DFT results

compound	case	functional	remark	result
Bi at a Σ = 19 (116)[1$\bar{1}$0] symmetric tilt GB in body-centred cubic Mo	area per solute atom of 0.61 nm²	GGA-PBEsol	only its sign in r2SCAN was checked against measurements	Rice-Wang strengthening energy per solute atom (positive = strengthening, negative = embrittling), solute in its most stable site on either fracture surface -2.52 eV
F at the Σ5 (001) twist grain boundary in fcc Cu	area per solute atom of 0.64 nm²	r²SCAN	only its sign was checked against measurements	change in ideal work of separation per segregant atom, Rice-Wang thermodynamic model, segregant remaining at its as-fractured site (negative if embrittling) -1.46 eV; solute-induced change in work of separation, without solute migration to a more stable surface site -0.37 J m-2